Calculated properties

Ge4SeTe3 (Cmmm, orthorhombic)
functional: DFT (LDA)
bulk elastic modulus: 60 GPa

Ge2SSe3 (P-3m1)
functional: rVV10
bulk elastic modulus: 37 GPa

WPtRh (P4/nmm, tetragonal)
functional: PET-OMat-S (machine-learned potential)
bulk elastic modulus: 244 GPa

La2Y3LiS8 (P1)
functional: DFT (PBEsol)
bulk elastic modulus: 75 GPa

AuAgIn2 (Pm, monoclinic)
functional: DFT (PBEsol)
remark: doubtful: it relaxed to a cell whose proportions differ from the given one's by over 8%
bulk elastic modulus: 81 GPa

HfZr3Pd6Ag2 (I4mm, tetragonal)
functional: SevenNet-0 (machine-learned potential)
bulk elastic modulus: 142 GPa

Al4P2AsSb (P3m1, trigonal)
functional: PET-OMat-S (machine-learned potential)
bulk elastic modulus: 66 GPa

Zr2SnPtSe4Te4 (Cm)
functional: rVV10
bulk elastic modulus: 31 GPa

Y2ZrN3 (P-3m1, trigonal)
functional: DFT (PBEsol)
bulk elastic modulus: 203 GPa

BaPbBO3Br (P3, trigonal)
functional: DFT (LDA)
bulk elastic modulus: 30 GPa

YInW2O8 (P-3m1, trigonal)
functional: DFT (PBEsol)
bulk elastic modulus: 34 GPa

Sr2MnHgO2Se2 (Cm, monoclinic)
functional: DFT (PBEsol)
bulk elastic modulus: 57 GPa

YScS2 (P4/mmm)
functional: DFT (PBEsol)
bulk elastic modulus: 105 GPa

Li3InAl2Se6 (I-4, tetragonal)
functional: MACE-MPA-0 (machine-learned potential)
bulk elastic modulus: 33 GPa

In3GaSb4Se4 (Cm, monoclinic)
functional: HSE06+D3(BJ)
bulk elastic modulus: 26 GPa

RbKZn2Sb2 (P-3m1)
functional: DFT (PBEsol)
bulk elastic modulus: 28 GPa

Be2SnGeP2As2 (C2, monoclinic)
functional: DFT (LDA)
bulk elastic modulus: 81 GPa

LaYPdZn (F-43m)
functional: SOGGA
bulk elastic modulus: 74 GPa

ZrRu2Ge (P4/mmm, tetragonal)
functional: DFT (r2SCAN)
bulk elastic modulus: 217 GPa

AlInO2Cl2 (Pmm2, orthorhombic)
functional: DFT (LDA)
bulk elastic modulus: 50 GPa

IBr3Cl4 (Pm)
functional: r²SCAN+D3(BJ)
bulk elastic modulus: 10 GPa

Mn3CoSn8 (P422, tetragonal)
functional: MACE-MPA-0 (machine-learned potential)
bulk elastic modulus: 61 GPa

MgCd2S2Se (I-4m2)
functional: DFT (PBEsol)
bulk elastic modulus: 57 GPa

Li2Pb2Se3 (C2/m, monoclinic)
functional: DFT (PBEsol)
bulk elastic modulus: 23 GPa

BaCaZn (P4/nmm, tetragonal)
functional: DFT (PBEsol)
bulk elastic modulus: 20 GPa

Y3SbTe2 (Immm)
functional: DFT (PBEsol)
bulk elastic modulus: 67 GPa

Co5Pt (Cmmm, orthorhombic)
functional: EAM (force field)
bulk elastic modulus: 182 GPa

V3Mo5 (P4/mmm, tetragonal)
functional: DFT (PBEsol)
bulk elastic modulus: 254 GPa

Sr2Sb2O2S3 (C2/m, monoclinic)
functional: DFT (PBEsol)
bulk elastic modulus: 49 GPa

Pd2CuAl4 (P4/mmm, tetragonal)
functional: PET-MAD-S 1.6 (machine-learned potential)
bulk elastic modulus: 125 GPa

EuY2O4I (P4/mmm)
functional: DFT (r2SCAN)
bulk elastic modulus: 65 GPa

CsRbSe (F-43m, cubic)
functional: PET-MAD-S 1.6 (machine-learned potential)
bulk elastic modulus: 14 GPa